formula & space group & system & method & remark & result \\
\hline
Ruddlesden–Popper Sr3Ti2O7 & I4/mmm & +1.5% shear strain between [100] and [001] & r²SCAN & without LO-TO splitting & highest phonon wavenumber at q = 0 (without LO–TO splitting) 689 cm-1 \\
Cs3PS4 & I-43m & - & PBEsol & without LO-TO splitting & highest phonon wavenumber at q = 0 (without LO–TO splitting) 508 cm-1 \\
Ge1 O5 Sr3 & P4̄3m & - & PBEsol & - & softest optical mode frequency at q = 0 (negative if unstable) 95.36 cm-1; κ_l,avg (300 K) 3.186 W m-1 K-1; isotopically pure lattice thermal conductivity κ_pure at room temperature, averaged over x, y and z 3.192 W m-1 K-1 \\
VRu3 & Pm-3m & - & HISS & - & volume 13.0 Å^3/atom \\